Calculated properties

CuMgSr2 (No. 65)
functional: PBEsol
mean atomic volume: 30 Å³ per atom